First-principles data

Cs2Al2BiAsH2 (P3m1), 1 + 1 superlattice / DFT-LDA / c44: 21.93 GPa / polycrystalline Poisson's ratio ν (Hill average): 0.254 / polycrystalline longitudinal sound velocity: 3.478 km s⁻¹ / isotropic aggregate VS: 1.998 km s⁻¹ / θD from elastic constants: 224.2 K